Simulation summary

Crystal, Symmetry, Case, Functional, Remark, Result
corundum (Al2O3), -, "complex formed by C on the O site and F on the O site (CO–FO), lowest-energy structure taken separately for each charge", r2SCAN, the pair may not be bound; not checked against measurements, "Ω_rel for q = +2 with EF at the valence-band maximum 8.3 Å^3; charge-state +2 relaxation volume, Fermi level pinned to the conduction band edge 24.2 Å^3"
4H-SiC, -, "complex formed by a C-on-Si antisite defect and N on the C site (CSi–NC), lowest-energy structure taken separately for each charge", DD-r2SCAN, not checked against measurements, "Ω_rel for q = -1 with EF at the valence-band maximum -7.0 Å^3; charge-state -1 relaxation volume, Fermi level pinned to the conduction band edge -7.4 Å^3; strain derivative of the defect formation energy, dE_f/dε, for biaxial tension in the (001) plane, q = -1, EF at the VBM 140 meV/%; rate of change of the formation energy with uniaxial-stress tensile strain along [100], q = -1, Fermi energy at the valence band edge, lowest value over orientations -8 meV/%; max. dE_f/dε over orientations (uniaxial stress ∥ [100], tensile ε > 0, q = -1, EF = E_VBM) 183 meV/%"
cubic InP, "F-43m, no. 216", "Re on the In site (ReIn), lowest-energy structure taken separately for each charge", DD-r2SCAN, -, "relaxation volume ΔV_rel of the 0 charge state -14.4 Å^3; biaxial strain coefficient of the formation energy, (001) plane, tensile strain positive, charge state q = 0 58 meV/%; formation energy change per unit tensile strain under [110] uniaxial stress, defect charge 0 29 meV/%"
2H-AlN, -, "complex formed by C on the N site and S on the N site (CN–SN), lowest-energy structure taken separately for each charge", DD-r2SCAN, not checked against measurements, "relaxation volume ΔV_rel of the 0 charge state 15.9 Å^3; biaxial strain coefficient of the formation energy, (001) plane, tensile strain positive, charge state q = 0 -353 meV/%; formation energy change per unit tensile strain under [100] uniaxial stress, defect charge 0 -126 meV/%"
monoclinic Ga2O3, -, "vanadium on the Ga site, lowest-energy structure taken separately for each charge", HSE06, not checked against measurements, "Ω_rel for q = +1 with EF at the valence-band maximum -1.0 Å^3; charge-state +1 relaxation volume, Fermi level pinned to the conduction band edge 6.5 Å^3"
diamond cubic Si, "Fd-3m, no. 227", "complex formed by Se at a substitutional site and O at an interstitial site (Se_Si–O_i), lowest-energy structure taken separately for each charge", DD-r2SCAN, -, "Ω_rel for q = +1 with EF at the valence-band maximum 16.5 Å^3; charge-state +1 relaxation volume, Fermi level pinned to the conduction band edge 13.8 Å^3; lowest (most negative or least positive) strain derivative of the formation energy among defect orientations, (001) biaxial tension, charge state +1, Fermi level at the valence band maximum -139 meV/%; maximum dE_f/dε over defect orientations for biaxial tensile strain in the (001) plane, q = +1, EF at the VBM -110 meV/%; rate of change of the formation energy with uniaxial-stress tensile strain along [110], q = +1, Fermi energy at the valence band edge, lowest value over orientations -114 meV/%; max. dE_f/dε over orientations (uniaxial stress ∥ [110], tensile ε > 0, q = +1, EF = E_VBM) -16 meV/%"
baddeleyite-type HfO2, -, "Rh at an interstitial site (Rh_i), lowest-energy structure taken separately for each charge", HSE06, not checked against measurements, "Ω_rel for q = +2 with EF at the valence-band maximum 8.9 Å^3; charge-state +2 relaxation volume, Fermi level pinned to the conduction band edge 9.0 Å^3"
Al3Ta, I4/mmm, "interstitial N next to a vacancy of Al, vacancy on the 2b Al site, D022 structure", r2SCAN, -, relaxation volume V_rel calculated with a supercell of 256 lattice sites 2.6 Å^3; nearest defect atom–Al distance 1.98 Å; N–vacancy-centre distance 1.93 Å; Bader net charge of the nitrogen atom forming the defect -2.29 e
alpha-quartz GeO2, "P3_121, no. 152", "complex formed by Al on the Ge site and an O vacancy (AlGe–VO), lowest-energy structure taken separately for each charge", r2SCAN, the pair may not be bound; not checked against measurements, "Ω_rel for q = -1 with EF at the valence-band maximum -2.2 Å^3; charge-state -1 relaxation volume, Fermi level pinned to the conduction band edge -8.9 Å^3; strain derivative of the defect formation energy, dE_f/dε, for biaxial tension in the (001) plane, q = -1, EF at the VBM -15 meV/%; rate of change of the formation energy with uniaxial-stress tensile strain along [100], q = -1, Fermi energy at the valence band edge, lowest value over orientations -17 meV/%; max. dE_f/dε over orientations (uniaxial stress ∥ [100], tensile ε > 0, q = -1, EF = E_VBM) 6 meV/%"
AlCo, "Pm-3m, no. 221", "phosphorus trapped by the cobalt vacancy, P coordinated by 8 Al and 6 Co", r2SCAN, "run without spin, though r2SCAN would give the crystal moments; rough, from a coarse k-mesh", Ω_rel 5.6 Å^3
C, Fd-3m, "interstitial As, in the lowest form on its migration path", PBEsol, a rival form or path lies close; the same calculation in r2SCAN missed its lab check, "Ω_rel for q = -1 with EF at the valence-band maximum 22.2 Å^3; charge-state -1 relaxation volume, Fermi level pinned to the conduction band edge 21.4 Å^3"
wurtzite GaN, -, "complex formed by Mn on the Ga site and F at an interstitial site (Mn_Ga–F_i), lowest-energy structure taken separately for each charge", HSE06, not checked against measurements, "Ω_rel for q = -1 with EF at the valence-band maximum 9.0 Å^3; charge-state -1 relaxation volume, Fermi level pinned to the conduction band edge 2.9 Å^3; strain derivative of the defect formation energy, dE_f/dε, for biaxial tension in the (001) plane, q = -1, EF at the VBM -133 meV/%; rate of change of the formation energy with uniaxial-stress tensile strain along [100], q = -1, Fermi energy at the valence band edge, lowest value over orientations -62 meV/%; max. dE_f/dε over orientations (uniaxial stress ∥ [100], tensile ε > 0, q = -1, EF = E_VBM) -37 meV/%"
monoclinic ZrO2, P21/c, "La on Zr's site next to N on O's site, in its lowest form at each charge", r2SCAN, not checked against measurements, "Ω_rel for q = +1 with EF at the valence-band maximum 17.1 Å^3; charge-state +1 relaxation volume, Fermi level pinned to the conduction band edge 17.2 Å^3"
alpha-quartz SiO2, P3221, "As on Si's site next to C on O's site, in its lowest form at each charge", HSE06, not checked against measurements, "Ω_rel for q = -1 with EF at the valence-band maximum 32.1 Å^3; charge-state -1 relaxation volume, Fermi level pinned to the conduction band edge 15.3 Å^3; strain derivative of the defect formation energy, dE_f/dε, for biaxial tension in the (001) plane, q = -1, EF at the VBM -182 meV/%; rate of change of the formation energy with uniaxial-stress tensile strain along [100], q = -1, Fermi energy at the valence band edge, lowest value over orientations -127 meV/%; max. dE_f/dε over orientations (uniaxial stress ∥ [100], tensile ε > 0, q = -1, EF = E_VBM) -14 meV/%"
zinc-blende GaP, F-43m, "Mg on Ga's site next to O on P's site, in its lowest form at each charge", HSE06, not checked against measurements, "relaxation volume ΔV_rel of the 0 charge state -13.5 Å^3; biaxial strain coefficient of the formation energy, (001) plane, tensile strain positive, charge state q = 0 85 meV/%; lowest slope of formation energy vs. tensile strain among defect orientations, uniaxial stress along [110], charge 0 35 meV/%; dE_f/dε for uniaxial stress ∥ [110] (ε > 0 in tension, q = 0, max. over orientations) 48 meV/%"
zinc blende GaAs, -, "complex formed by Si on the Ga site and a Ga vacancy (SiGa–VGa), lowest-energy structure taken separately for each charge", r2SCAN, -, "Ω_rel for q = -2 with EF at the valence-band maximum -18.2 Å^3; charge-state -2 relaxation volume, Fermi level pinned to the conduction band edge -53.6 Å^3; lowest (most negative or least positive) strain derivative of the formation energy among defect orientations, (001) biaxial tension, charge state -2, Fermi level at the valence band maximum 82 meV/%; maximum dE_f/dε over defect orientations for biaxial tensile strain in the (001) plane, q = -2, EF at the VBM 100 meV/%; rate of change of the formation energy with uniaxial-stress tensile strain along [110], q = -2, Fermi energy at the valence band edge, lowest value over orientations 35 meV/%; max. dE_f/dε over orientations (uniaxial stress ∥ [110], tensile ε > 0, q = -2, EF = E_VBM) 50 meV/%"
C-type Y2O3, -, "complex formed by Zr on the Y site and an Y vacancy (ZrY–VY), lowest-energy structure taken separately for each charge", r2SCAN, not checked against measurements, "Ω_rel for q = -2 with EF at the valence-band maximum 3.1 Å^3; charge-state -2 relaxation volume, Fermi level pinned to the conduction band edge -5.6 Å^3; lowest (most negative or least positive) strain derivative of the formation energy among defect orientations, (001) biaxial tension, charge state -2, Fermi level at the valence band maximum -57 meV/%; maximum dE_f/dε over defect orientations for biaxial tensile strain in the (001) plane, q = -2, EF at the VBM -6 meV/%; rate of change of the formation energy with uniaxial-stress tensile strain along [110], q = -2, Fermi energy at the valence band edge, lowest value over orientations -62 meV/%; max. dE_f/dε over orientations (uniaxial stress ∥ [110], tensile ε > 0, q = -2, EF = E_VBM) 44 meV/%"